Fe2O2(TeO3) (P21/c, no. 14)
functional: r2SCAN+U
sizes of spin moments (with spin-orbit coupling, Fe): 3.91 μB

WFe2Ni6 (C2/m, no. 12)
functional: DFT (r2SCAN)
sizes of spin moments (with spin-orbit coupling, W): 0.42 μB
sizes of spin moments (with spin-orbit coupling, Fe): 2.77 μB
net spin moment (with spin-orbit coupling): 7.17 μB per formula unit

Na2UTiS4 (P2/m, no. 10)
functional: DFT (r2SCAN)
sizes of spin moments (with spin-orbit coupling, U): 2.02 μB
sizes of spin moments (with spin-orbit coupling, Ti): 1.20 μB

NpVI6 (P-31m, no. 162)
functional: r2SCAN+U+rVV10
sizes of spin moments (with spin-orbit coupling, Np): 3.08 μB
sizes of spin moments (with spin-orbit coupling, V): 2.62 μB

Hf2VAl3 (R-3m)
functional: DFT (r2SCAN)
sizes of spin moments (with spin-orbit coupling, Hf): 0.31 μB
sizes of spin moments (with spin-orbit coupling, V): 1.91 μB

AgPuF6 (P-31c, no. 163)
functional: DFT (r2SCAN)
sizes of spin moments (with spin-orbit coupling, Pu): 2.60 μB
net spin moment (with spin-orbit coupling): 2.84 μB per formula unit

Nb6FePt (Pm-3)
functional: DFT (r2SCAN)
sizes of spin moments (with spin-orbit coupling, Fe): 2.66 μB

CrNi3Ir (P21/m, no. 11)
functional: DFT (r2SCAN)
sizes of spin moments (with spin-orbit coupling, Cr): 2.54 μB
sizes of spin moments (with spin-orbit coupling, Ir): 0.55 μB

Ba2CePaO6 (Fm-3m)
functional: DFT (r2SCAN)
sizes of spin moments (with spin-orbit coupling, Ce): 0.87 μB
net spin moment (with spin-orbit coupling): 0.99 μB per formula unit

Rb3Ac2UTe6 (C2/m, no. 12)
functional: r2SCAN+rVV10
sizes of spin moments (with spin-orbit coupling, U): 2.69 μB
net spin moment (with spin-orbit coupling): 2.89 μB per formula unit

Ti2TaZn2 (I4/mmm)
functional: DFT (r2SCAN)
sizes of spin moments (with spin-orbit coupling, Ti): 0.58 μB

Rb2Pu2O5 (P4/mmm, no. 123)
functional: DFT (r2SCAN)
sizes of spin moments (with spin-orbit coupling, Pu): 3.29 μB

CeBiOS2 (P4/nmm, no. 129)
functional: r2SCAN+rVV10
sizes of spin moments (with spin-orbit coupling, Ce): 0.71 μB
net spin moment (with spin-orbit coupling): 0.75 μB per formula unit

EuBiW2O9 (Pnma, no. 62)
functional: DFT (r2SCAN)
sizes of spin moments (with spin-orbit coupling, Eu): 5.90 μB
net spin moment (with spin-orbit coupling): 5.97 μB per formula unit

Zr3Ti2Pt3 (P63/mcm, no. 193)
functional: DFT (r2SCAN)
sizes of spin moments (with spin-orbit coupling, Ti): 0.34 μB

Fr4CoO4 (C2/m, no. 12)
functional: r2SCAN+U+rVV10
sizes of spin moments (with spin-orbit coupling, Co): 2.15 μB